{"formula": "β-titanium trichloride", "xc": "r2SCAN+rVV10", "formation energy [eV per atom]": -2.0, "expt.": "TiCl3 (α, BiI3 type, R-3): formation enthalpy -691 kJ/mol"}
{"formula": "orthorhombic CsCo₂Cl₅", "sg": "Cmmm, No. 65", "xc": "r2SCAN+U+rVV10", "formation energy [eV per atom]": -1.3}
{"formula": "VTcCl6", "sg": "C2", "xc": "HSE06+D3", "formation energy [eV per atom]": -1.3}
{"formula": "Fe5Ti2O10", "sg": "P1", "xc": "r2SCAN+U", "formation energy [eV per atom]": -2.2}